Simulation summary

We ran r²SCAN+rVV10 on an unsupported (100) nanosheet comprising 6 cationic layers of orthorhombic Pca21-ZrO2 (c is the polar axis, 1×2 in-plane supercell, bare, 1 Hf on Zr sites per 51 Å² cell, in the outermost cation layer) (remark: not checked against measurements; the doped film is only metastable) and found that its ⟨ECoN⟩ of Hf is 5.3, its average bond length around hafnium is 2.071 Å, its average Bader charge on the hafnium atoms is 2.60 e and its avg. bond-vector change (far from dopants) is 0.00 Å.